First-principles data

r2SCAN with half a core hole gives an O atom (neighbours Zn at 1.86 Å (which has 3 O), Ga at 1.93 Å (4 O), Ga at 1.98 Å (5 O); 3.73 Å from the defect) at an O vacancy (charge +2; the missing O was bonded to 2 In and 1 Zn; nearest metals In at 2.5 Å, Zn at 2.6 Å, In at 2.7 Å, Ga at 3.3 Å and Ga at 3.6 Å) in amorphous InGaZnO4 of low density (4.75 g/cm³) (remark: such values missed their lab check; a learned potential made the glass; the structure isn't a minimum in HSE06; includes a lasting rearrangement of the glass) an E_onset(with defect) − E_onset(without defect) for the same atom's O K-edge absorption of 0.49 eV and an O K-edge absorption centroid shift relative to the same atom without the defect of -0.06 eV.